monoclinic MgHgZnTe₃ (#8), (010) surface plane, 8.9 Å thick layer by HSE06 hybrid DFT → EA 3.51 eV
trigonal PbSi₂ (#156), neutral Si vacancy defect (site 6 of 8), 36 atoms/cell by DFT-LDA → density of electronic states g(E) within roughly 0.4 eV on either side of the Fermi level 0.238 states/eV per atom